With DFT (LDA), we obtain for rhombohedral NpB2Ge (space group #166) a ΔE_f of 0.51 eV/atom.

Calculations on orthorhombic Mg2SnCdO4 (space group #25) with r²SCAN+rVV10 yield a median optical excitation energy of 4.591 eV.

Calculations on hexagonal NbLaB4 (space group #191) with DFT-HSE06 yield a calculated energy band gap of 0.00 eV.

Calculations on hexagonal SnIn2C (space group #194) with optPBE-vdW yield an average DOS within approximately ±0.2 eV of the Fermi level of 0.335 states/eV per atom.

With rev-vdW-DF2, we obtain for AlPGeS (space group P3m1) (remark: without LO-TO splitting) a highest optical phonon frequency at Γ of 437 cm⁻¹.

With DFT-HSE06, we obtain for orthorhombic Ga4AuAgLa2 (space group #38) a mean atomic volume of 21.3 A^3/atom.

With DFT-HSE06, we obtain for monoclinic Ge2Bi2Te5 (space group #8) ((100) in-plane biaxial strain of -0.8%) a calculated smallest valence-to-conduction band gap at the same k-point of 0.613 eV, a strain-induced change in total energy of 1.265 meV/atom and a mean biaxial stress (tension positive) of -0.730 GPa.

With r²SCAN+rVV10, we obtain for monoclinic Cr3Fe2O12 (space group #14) (same cell size and shape as Fe2Se3O12) a net magnetization of 0.59 μB per atom.

With MS2, we obtain for trigonal Sn2TiS6 (space group #162) a calculated energy band gap of 0.42 eV.

With PET-OMat-S (machine-learned potential), we obtain for cubic UNa2Br6 (space group #225) a minimum optical phonon frequency ω_min at the Γ point (imaginary modes negative) of -79.27 cm⁻¹.

With HSE06+D3(BJ), we obtain for monoclinic C12Cl8N4Se2 (space group #12) (remark: doubtful: a missing or small moment may come from starting with too little spin, or none) a calculated energy band gap of 0.50 eV.

With rev-vdW-DF2, we obtain for monoclinic C3H9Br2IS (space group #15) (at 4 gigapascals) a calculated smallest valence-to-conduction band gap at the same k-point of 2.369 eV.